Computed values

Within r2SCAN+rVV10, S substituting for Si at the coincidence interface of Si-terminated CoSi2(111) with two sheets of graphene (most stable site, one solute atom per 1.10 nm², matched at 3:7 surface cells, rotated by 10.9°, graphene strained by 0.1% and 0.1%) (remark: an idealized interface, with no sites tried inside the graphene) is found to have a shortest S–Co interatomic distance involving the solute of 2.20 Å, a shortest S–Si interatomic distance involving the solute of 2.74 Å, a Bader charge of solute S of -0.60 e and a Voronoi cell volume of the S solute of 18.9 Å³.